Computed values

crystal; space group; functional; incompressibility [GPa]
LuY2Na3S6; No. 12; PET-OMAD-S (machine-learned potential); 45